Computed values

Formula & System & Functional & Remark & Log10 of the rate constant of molecular desorption in s⁻¹ (150 °C) \\
\hline
methylated amorphous SiO2 (a model of SiOCH), with 2.8 Si-CH3 and 1.4 OH per nm² & dicarbonyl(cyclopentadienyl)cobalt adsorbed on a full inhibitor layer of bis(dimethylamino)dimethylsilane (bound by SiMe2(NMe2)2 + H* → SiC4H12N* + C2H7N; 0.7 per nm²), 1.45 nm² cell & transition-state theory on rev-vdW-DF2//r²SCAN+rVV10 & not checked against measurements; one patch of a glass that a learned potential made; the slab may have a lower form; with estimated vibrations & 12.5 \\